{"compound": "Si(100)-(2×1) with two H per dimer, one on each dimer atom", "system": "full inhibitor layer of butylphosphonic acid (bound by BuPO3H2 + H* → PC4H10O3* + H2), A = 1.18 nm², θ = 5.1 molecules nm⁻²", "method": "r2SCAN+rVV10", "remark": "this layer may not form", "largest opening diameter after removal of the most weakly bound molecule [angstrom]": 1.3, "fraction of surface area covered by the molecules' vdW spheres": 1, "D_max of the openings in the layer [angstrom]": 0.1, "average adsorbate height above the surface (to the top atom of each molecule) [angstrom]": 8.5}
{"compound": "SiCl adsorbed on Si-terminated tetragonal MoSi2(112) precovered with 14.5 O per nm²", "system": "1.24 nm² cell", "method": "r2SCAN+rVV10//rev-vdW-DF2", "remark": "the same calculation in rev-vdW-DF2 missed its lab check on clean surfaces; the surface itself rearranges; the layer rearranges into a higher form than its reference, and a lower one may exist; the layer has a lower arrangement that the search missed; may include a further rebuilding of the surface", "formation energy relative to SiH4(g), HCl(g) and H2(g) [eV]": -0.22, "change in adsorbate binding energy from the clean surface (positive = weakened, negative = strengthened) [eV]": 0.91}
{"compound": "MgO", "space_group": "Fm-3m, No. 225", "system": "Ag(i)", "method": "r2SCAN with HSE06 band edges", "remark": "a lower state may be missing; less sure for a partly filled d or f shell; an unsure finite-size correction; the carriers may be the host's own; a charge may not be stable; the host's gap may be too narrow", "(3+/2+) CTL above the VBM [eV]": 0.45, "(3+/2+) CTL below the CBM [eV]": 6.09}
{"compound": "decomposition of adsorbed CCHCHC(C)CHC to adsorbed CCHCHCCHC and adsorbed atomic carbon on the Rh(111) surface", "method": "optB88-vdW//rev-vdW-DF2", "remark": "not checked against measurements", "energy of reaction with all species adsorbed separately [eV]": 0.27}
{"compound": "CCCHCO adsorbed on Mo(110)", "method": "r2SCAN+rVV10//rev-vdW-DF2", "remark": "the same calculation in rev-vdW-DF2 missed its lab check", "formation energy relative to CH4(g), H2O(g) and H2(g) [eV]": 3.87}
{"compound": "wurtzite AlN doped with 16.7% Gd on the cation sites", "system": "(0001) film, -3% biaxial strain, one Al40Gd8N48 SQS, lowest-barrier unconstrained switching path found, 48 f.u.", "method": "r2SCAN+rVV10", "remark": "not checked against measurements", "ferroelectric switching barrier [meV per formula unit]": 64.1}
{"compound": "Ti2N", "space_group": "P42/mnm, No. 136", "system": "C bound to the Ti vacancy, carbon with 6 Ti and 1 N in its coordination shell", "method": "PBEsol on rescaled r2SCAN geometries", "remark": "not checked against measurements; the lowest interstitial has a host atom off its site, which may take a high barrier to reach; in the undisturbed crystal it would dissolve less, bind to vacancies much more strongly and perhaps move faster", "vacancy trapping energy of interstitial carbon neglecting zero-point energy (positive when trapping is favorable) [eV]": 0.21, "C–vacancy binding energy (relative to interstitial C, positive for attraction, with r2SCAN ZPE correction) [eV]": 0.21}
{"compound": "Al substituting for one Pd atom at a depth of 4.5 Å in Pd(111)", "method": "RPBE on rescaled rev-vdW-DF2 geometries", "remark": "the same calculation in rev-vdW-DF2 missed its lab check on pure metals", "substitutional energy of Al at the Pd site (μ_Al and μ_Pd from the pure solids) [eV]": -2.77}
{"compound": "gaseous GeF2(OH)2", "system": "name: difluorodihydroxygermane", "method": "binary-encounter-Bethe (BEB) theory on Hartree-Fock orbitals with an ωB97M-V threshold", "remark": "not checked against measurements", "electron collisional ionisation rate coefficient in a Maxwellian plasma with kT_e = 2 eV [m³/s]": 2.1e-17, "electron collisional ionisation rate coefficient in a Maxwellian plasma with kT_e = 3 eV [m³/s]": 3.4e-16, "electron collisional ionisation rate coefficient in a Maxwellian plasma with kT_e = 5 eV [m³/s]": 3.8e-15, "electron collisional ionisation rate coefficient in a Maxwellian plasma with kT_e = 10 eV [m³/s]": 3.1e-14}
{"compound": "amorphous In-Ga-Zn-O (In:Ga:Zn = 2:1:1)", "system": "In atom (neighbours O at 2.06, 2.11, 2.12 and 2.24 Å; H at 1.81 Å; nearest metal Ga at 3.04 Å; 1.81 Å from the defect) at an O vacancy holding two H (charge +2; as one H on metal and a hydroxyl; the missing O was bonded to 3 In; nearest metals In at 1.9 Å, In at 2.1 Å, In at 2.3 Å, In at 3.1 Å and Ga at 3.3 Å)", "method": "LAK ΔSCF on r2SCAN geometries", "remark": "not checked against measurements; a learned potential made the glass; without the cell's charged background, about 0.2 eV higher per unit of positive charge", "core-electron binding energy shift ΔCEBE of In 3d from the In mean in the defect-free film [eV]": 0.33}
{"compound": "wurtzite GaN", "space_group": "P63mc, No. 186", "system": "B(Ga)–F(N) complex, charge +2, atom: F with 3 Ga at 2.08 to 2.13 Å, part of the defect", "method": "r2SCAN ΔSCF", "remark": "such values missed their lab check, which had only other elements", "F 1s core-level binding energy shift relative to substitutional F on the N site in charge state +2 [eV]": -0.26, "initial-state contribution to the F 1s core-level shift relative to substitutional F on the N site in charge state +2 [eV]": -0.44, "core-hole screening contribution to the F 1s binding-energy shift with respect to substitutional F_N with charge +2 [eV]": 0.18}
{"compound": "bixbyite In2O3", "system": "Ru(In), most stable geometry for each charge state", "method": "DFT-HSE06", "remark": "not checked against measurements", "relaxation volume in charge state +2 with the Fermi level at the valence band maximum [Å3]": -4.4, "relaxation volume of the defect with charge +2, electron chemical potential at the CBM [Å3]": 7.5}
{"compound": "clean (0001) surface of cobalt", "system": "C atom (in C3H9Si; bonded to 3 H and Si; one of 3 alike) of reacted SiHMe3 (split into C3H9Si (on Co) and H (on Co)), coverage 1.19 × 10¹⁴ cm⁻²", "method": "PBEsol ΔSCF on r2SCAN+rVV10 geometries", "remark": "its lab check passed, but had no case like this; other products may be lower", "binding energy of the C 1s photoemission line (zero at the Fermi level, calibrated using one measured line) [eV]": 283.41}
{"compound": "wurtzite ZnO", "space_group": "P63mc", "system": "vacancy of O next to a vacancy of O, net spin 0 μB at charge +2 and 1 μB at charge +1", "method": "r2SCAN + one-dimensional multiphonon theory with HSE06 coupling", "remark": "one charge is never the lowest (negative U); from an extrapolated curve; near or past the s-wave limit, so it only shows fast capture; such values missed their lab check badly, and real capture can be far faster", "σn(T = 300 K) for direct multiphonon capture of an electron at a defect of charge +2 [cm²]": 7.2e-15}
{"compound": "w-Al0.67Sc0.33N:(Mg,O) with Mg substituting 4.17% of cations and O substituting 4.17% of anions", "system": "σ = 0, Al30Sc16Mg2N46O2 SQS (one configuration), lowest path found for P reversal of 48 f.u., no constraint on the path", "method": "DFT-PBEsol", "remark": "not checked against measurements", "ferroelectric switching barrier [meV per formula unit]": 31.4}
{"compound": "gas-phase dissociation GeCl3(NHMe) → GeCl3 + NHMe", "method": "PBE0-D3(BJ)//ωB97X-D3(BJ)", "remark": "not checked against measurements", "bond dissociation energy at 0 K [eV]": 3.15}
{"compound": "formation of [Si(C4H4O6)(OH)3]⁻ and H2O from [SiO(OH)3]⁻ and C4H6O6 in aqueous media", "system": "ligand, in any protonation state: L-tartrate", "method": "ωB97M-V/SMD//B3LYP-D4 with 12 explicit outer waters", "remark": "not checked against measurements, and ωB97M-V/SMD's mean absolute error on binding constants is 1.8 log units", "log K at 25 °C": 5.8, "standard Gibbs free energy change for the reaction at 25 °C [kJ mol⁻¹]": -33.2}
{"compound": "gas-phase reaction Zn(OMe)2 + NH3 → Zn(NH2)(OMe) + MeOH", "method": "ωB97M-V//PBE0-D3(BJ)", "remark": "not checked against measurements", "reaction enthalpy at 298 K [kJ mol⁻¹]": 8.6, "ΔGr at 298 K and 1 bar [kJ mol⁻¹]": 4, "ΔGr at 500 K and 1 bar [kJ mol⁻¹]": 0.0, "ΔGr at 700 K and 1 bar [kJ mol⁻¹]": -5}
{"compound": "dissociative electron attachment to gas-phase ScH2(OH) producing ScH2⁻ and OH", "method": "ωB97M-V//ωB97X-D3(BJ)", "remark": "not checked against measurements; spin-contaminated", "thermodynamic threshold (T = 0 K) [eV]": 4.91}
{"compound": "N vacancy near the Si3N4/polar-GaN interfaces", "system": "5.1 Å into the amorphous Si3N4 from interface 1, the Ga face, (0001), of GaN against Si3N4, total charge +1, reaction: among the atoms of the N vacancy + H2, a step that breaks Si-N, Si-N and H-H and forms H-Si, N-Si, Si-H, Si-H and Si-N", "method": "HISS + transition-state theory with a kT/h prefactor", "remark": "one path at one site in one model; a more direct path may be much lower; not checked against measurements", "lg(kf/s⁻¹), ZPE-corrected, at 125 °C": 5.7, "lg(kf/s⁻¹), ZPE-corrected, at 400 °C": 8.9}
{"compound": "substrate-free HfO2 film with a thickness of 6 cation layers, cut parallel to the (001) plane of the polar Pca21 crystal", "system": "polar direction c, 1×2 lateral cell, positive face capped with 2 OH⁻ and negative face with 2 H⁺, 1 Ba atoms on the Hf sublattice and 1 vacant O site per 52 Å² cell, dopants confined to the outermost cation layer of the negative-polarity face", "method": "r2SCAN+rVV10", "remark": "not checked against measurements", "solution energy (taking up rock-salt BaO and giving off monoclinic HfO2) [eV per Ba]": -2.253}
{"compound": "amorphous GaZnO_x (Ga/Zn = 2/1)", "system": "O atom (bonded to 3 Ga; 2.90 Å from the defect) at interstitial H (charge -1; as H on metal; nearest metals Ga at 1.6 Å, Ga at 1.9 Å, Ga at 2.6 Å, Zn at 2.7 Å and Zn at 3.2 Å)", "method": "LAK on r2SCAN geometries", "remark": "such values missed their lab check; a learned potential made the glass; usually not the lowest form at this charge", "C_Q (e²qQ/h) of ¹⁷O [MHz]": 3.42}
{"compound": "amorphous InGaZnO4 of low density (5.24 g/cm³)", "system": "Zn atom (neighbours O at 1.94, 1.96 and 1.97 Å; nearest metal Ga at 2.81 Å; 2.0 Å from the defect) at an O vacancy (charge +1; the missing O was bonded to 1 In, 1 Ga and 1 Zn; nearest metals Ga at 1.5 Å, Zn at 2.0 Å, In at 2.4 Å, Zn at 3.0 Å and In at 3.6 Å)", "method": "DFT-r2SCAN", "remark": "a learned potential made the glass; this form is never the stable one in HSE06", "atomic s spin population ρs in the PAW sphere [electrons]": 0.027, "p component of the local spin magnetization in the PAW sphere [electrons]": 0.033, "atomic d spin population ρd within the PAW radius [electrons]": 0.024}
{"compound": "amorphous InZnO_x (In/Zn = 1/2)", "system": "In atom (bonded to 6 O; 3.63 Å from the defect) at an O vacancy holding two H (charge +2; as one H on metal and a hydroxyl; the missing O was bonded to 2 In and 2 Zn; nearest metals Zn at 1.9 Å, In at 2.0 Å, In at 2.3 Å, Zn at 3.0 Å and Zn at 3.5 Å)", "method": "HSE06 on r2SCAN geometries", "remark": "such values missed their lab check, which had only other elements; a learned potential made the glass", "¹¹⁵In C_Q [MHz]": -179}